First-principles data

amorphous phase of La₂Si₂O₇, reaction Si-O + HF → Si-F + H-O of one molecule with one Si-O bond, before the reactant molecule is introduced, at a 1.66 Å bond chosen as representative, target Si bound to 4 O, leaving-group O shared by 2 Si with a bridging angle of 118°
functional: r2SCAN+rVV10
remark: a learned potential made the glass
partial charge of the attacked silicon from Bader analysis: 3.21 e
Bader charge on the leaving O atom: -1.65 e

a-SiOₓ (x = 1.5, Si₄₄O₆₆ model), reaction Si-O + HCl → Si-Cl + H-O of one molecule with one Si-O bond, reactant geometry with the molecule by one typical bond, r(Si–O) = 1.63 Å, θ(Si–O–Si) = 156°, CN(attacked Si) = 4 O, CN(leaving O) = 2 Si
functional: r2SCAN+rVV10
remark: the glass is a bond-switching model
partial charge of the attacked silicon from Bader analysis: 3.28 e
Bader charge on the leaving O atom: -1.65 e
atoms-in-molecules (AIM) net charge of the molecule's chlorine: -0.35 e
QTAIM charge of the transferred H atom: 0.35 e

amorphous SiC:H with a hydrogen content of 42 at.% (simulation cell Si₄₀C₄₄H₆₀), reaction Si-Si + H2S → Si-SH + H-Si of one molecule with one Si-Si bond, reactants, molecule in place by a typical 2.47 Å Si–Si bond, attacked Si bonded to 3 C and 1 Si, the Si that leaves bonded to 3 C and 1 Si at 101°, 110° and 119° to the bond
functional: r2SCAN+rVV10
remark: the glass is a bond-switching model
partial charge of the attacked silicon from Bader analysis: 2.10 e
Bader charge on the leaving Si atom: 1.95 e
atoms-in-molecules (AIM) net charge of the molecule's sulfur: -0.12 e
QTAIM charge of the transferred H atom: 0.03 e

porous OSG (SiCOH) network of composition Si₂₇C₁₈O₄₅H₅₄ with three Si atoms for every two methyl groups, reaction Si-CH3 + H2S → Si-SH + CH4 of one molecule with one Si-CH3 bond, saddle-point configuration for a single 1.84 Å bond chosen for a low saddle-point energy, nearest neighbours 3 O and 1 C for the attacked Si, 3 H and 1 Si for the leaving C, angles to the bond at the latter 111°, 111° and 111°
functional: r2SCAN+rVV10
remark: the glass is a bond-switching model
partial charge of the attacked silicon from Bader analysis: 3.14 e
Bader charge on the leaving C atom: -0.53 e
atoms-in-molecules (AIM) net charge of the molecule's sulfur: -0.48 e
QTAIM charge of the transferred H atom: 0.14 e

amorphous Si2N2O, reaction Si-N + H2S → Si-SH + H-N of one molecule with one Si-N bond, at one 1.75 Å bond picked as typical, with the attacked Si bonded to 1 O and 3 N, and the leaving N to 3 Si at angles of 87° and 134° to the bond, before the molecule comes
functional: r2SCAN+rVV10
remark: a learned potential made the glass
partial charge of the attacked silicon from Bader analysis: 3.13 e
Bader charge on the leaving N atom: -2.26 e

borophosphosilicate glass with three B and two P to 14 Si (modelled as Si28B6P4O75), reaction Si-O + HBr → Si-Br + H-O of one molecule with one Si-O bond, at one 1.62 Å bond picked as typical, with the attacked Si bonded to 4 O, and the leaving O to 2 Si at an angle of 142° to the bond, with the molecule beside it, before it reacts
functional: r2SCAN+rVV10
remark: the glass is a bond-switching model
partial charge of the attacked silicon from Bader analysis: 3.28 e
Bader charge on the leaving O atom: -1.63 e
atoms-in-molecules (AIM) net charge of the molecule's bromine: -0.32 e
QTAIM charge of the transferred H atom: 0.29 e

SiO₂ (amorphous, Si:OH = 6:1, model formula Si₃₆O₇₅H₆), reaction Si-OH + HBr → Si-Br + H2O of one molecule with one Si-OH bond, at one 1.61 Å bond picked as typical, with the attacked Si bonded to 4 O, and the leaving O to 1 H and 1 Si at an angle of 125° to the bond, before the molecule comes
functional: r2SCAN+rVV10
remark: the glass is a bond-switching model
partial charge of the attacked silicon from Bader analysis: 3.26 e
Bader charge on the leaving O atom: -1.48 e

amorphous phase of Al₂SiO₅, reaction Si-O + H2 → Si-H + H-O of one molecule with one Si-O bond, after reaction at a typical 1.61 Å bond between the Si under attack (4 O neighbors) and the leaving O (2 Si neighbors, bond angle 144°)
functional: r2SCAN+rVV10
remark: a learned potential made the glass
partial charge of the attacked silicon from Bader analysis: 3.11 e
Bader charge on the leaving O atom: -1.50 e
Bader charge of the molecule's attacking hydrogen: -0.67 e
QTAIM charge of the transferred H atom: 0.66 e